formula, space group, functional, formation energy per atom [eV per atom]
Sn3Se4Te2, C2/m, optB88-vdW, -0.2